Pmn21 Cu2MgSiSe4(010) on P-3m1 CaI2(0001)
functional: r²SCAN+rVV10 with HSE06 band edges
hole barrier from the film into the substrate: 1.24 eV
electron barrier from the substrate into the film: -0.920 eV

Fm-3m RbBr(110) on Fd-3m Gd2Ti2O7(110), fit 2
functional: r²SCAN+rVV10 with HSE06 band edges
remark: 4f levels left out
hole barrier from the film into the substrate: 0.295 eV
electron barrier from the substrate into the film: 1.16 eV

P4/nmm ZrS(001) on I41/a SrZnF4(001)
functional: r²SCAN+rVV10
remark: this method failed a lab check: work of separation
separation work: 0.615 J m-2

tetragonal Zn₂GeS₄ in I4̄2m
functional: r²SCAN
bulk modulus B_0: 48 GPa

Hf₅Te₄(110)/CaGa₄O₇(110)
functional: r²SCAN+rVV10
remark: this method failed a lab check: work of separation
separation work: 1.63 J m-2

silver phosphate (100)/AgLaOS(001)
functional: r²SCAN+rVV10
minimum distance across the interface d_min: 2.24 Å
interface dipole potential: 1.15 eV

molybdenum diselenide/zirconium nitride iodide vdW heterojunction
functional: r²SCAN+rVV10 with HSE06 band edges
remark: this method failed a lab check: barrier for holes
hole barrier from the bottom layer into the top layer: 0.226 eV

tellurium(101̄0)/PtGeSe(010)
functional: r²SCAN+rVV10
separation work: 0.440 J m-2
minimum distance across the interface d_min: 2.75 Å
interface dipole potential: -0.802 eV